First-principles data

According to transition-state theory with Eckart tunneling on PW6B95-D3(BJ)//ωB97X-D3(BJ), the gas-phase ligand exchange Nb(CH3)3Cl2 + Zn(C2H5)2 → Nb(C2H5)(CH3)2Cl2 + Zn(C2H5)(CH3) (remark: not checked against measurements; a lower saddle may exist) has a log₁₀ of the second-order rate constant (cm³ molecule⁻¹ s⁻¹) in the infinite-pressure limit at 100 °C of -19.2, a log₁₀ of the second-order rate constant (cm³ molecule⁻¹ s⁻¹) in the infinite-pressure limit at 200 °C of -18.6, a log₁₀ of the second-order rate constant (cm³ molecule⁻¹ s⁻¹) in the infinite-pressure limit at 300 °C of -18.2 and a log₁₀ of the second-order rate constant (cm³ molecule⁻¹ s⁻¹) in the infinite-pressure limit at 400 °C of -17.9.
At the transition-state theory with Eckart tunneling on PBE0-D3(BJ)//ωB97X-D3(BJ) level, the protonolysis channel of the gas-phase ZrF4 + CH3CH(CH3)OH reaction leading to Zr(CH3CH(CH3)O)F3 + HF (remark: the same calculation in ωB97M-V missed its lab check on rates; overstated, as the saddle lies below the reactants) shows a log₁₀ of the second-order rate constant (cm³ molecule⁻¹ s⁻¹) in the infinite-pressure limit at 100 °C of -13.9, a log₁₀ of the second-order rate constant (cm³ molecule⁻¹ s⁻¹) in the infinite-pressure limit at 200 °C of -14.1, a log₁₀ of the second-order rate constant (cm³ molecule⁻¹ s⁻¹) in the infinite-pressure limit at 300 °C of -14.3 and a log₁₀ of the second-order rate constant (cm³ molecule⁻¹ s⁻¹) in the infinite-pressure limit at 400 °C of -14.4.